Computed values

At the AM05 level, HfZr3CN3 (space group Amm2) (-3.6% [001] uniaxial strain) shows a density of states N(E) averaged over approximately E_F ± 0.2 eV of 0.254 states/eV per atom.